{"formula": "Sn₂Ge₂Se₃S₅", "case": "nanosheet", "xc": "GGA-PBEsol", "remark": "doubtful", "CBM depth below vacuum [eV]": 5.66}